DFT results

| crystal | space group | theory | result |
|---|---|---|---|
| Sc5Co2Ga | No. 140 | r2SCAN meta-GGA | 3d-projected local density of states at the Fermi level per eV per scandium atom 0.74; 3d-projected local density of states at the Fermi level per eV per cobalt atom 0.58; 4s-projected local density of states at the Fermi level per eV per gallium atom 0.017; 4p-projected local density of states at the Fermi level per eV per gallium atom 0.50 |
| ScPd2In7 | No. 139 | r2SCAN meta-GGA | 3d-projected local density of states at the Fermi level per eV per scandium atom 0.63; 4d-projected local density of states at the Fermi level per eV per palladium atom 0.12; 5s-projected local density of states at the Fermi level per eV per indium atom 0.062; 5p-projected local density of states at the Fermi level per eV per indium atom 0.22 |
| Na3YPa2Te6 | No. 12 | r2SCAN+rVV10 | 4d-projected local density of states at the Fermi level per eV per yttrium atom 0.95; 6d-projected local density of states at the Fermi level per eV per protactinium atom 0.38; 5f-projected local density of states at the Fermi level per eV per protactinium atom 2.19; 5s-projected local density of states at the Fermi level per eV per tellurium atom 0.003; 5p-projected local density of states at the Fermi level per eV per tellurium atom 0.037 |
| V4Ru5Si | No. 123 | r2SCAN meta-GGA | 3d-projected local density of states at the Fermi level per eV per vanadium atom 1.47; 4d-projected local density of states at the Fermi level per eV per ruthenium atom 0.49; 3p-projected local density of states at the Fermi level per eV per silicon atom 0.069 |
| CuAgAu4 | Cmmm | r2SCAN meta-GGA | 3d-projected local density of states at the Fermi level per eV per copper atom 0.11; 4d-projected local density of states at the Fermi level per eV per silver atom 0.059; 5d-projected local density of states at the Fermi level per eV per gold atom 0.076 |
| Y2Sc3Ni2 | No. 12 | r2SCAN meta-GGA | 4d-projected local density of states at the Fermi level per eV per yttrium atom 1.25; 3d-projected local density of states at the Fermi level per eV per scandium atom 0.97; 3d-projected local density of states at the Fermi level per eV per nickel atom 0.28 |
| Sc4Ru3Au | No. 123 | r2SCAN meta-GGA | 3d-projected local density of states at the Fermi level per eV per scandium atom 0.35; 4d-projected local density of states at the Fermi level per eV per ruthenium atom 0.28; 5d-projected local density of states at the Fermi level per eV per gold atom 0.096 |
| CsAu3Si | C2/m | r2SCAN meta-GGA | 5d-projected local density of states at the Fermi level per eV per gold atom 0.066; 3p-projected local density of states at the Fermi level per eV per silicon atom 0.45 |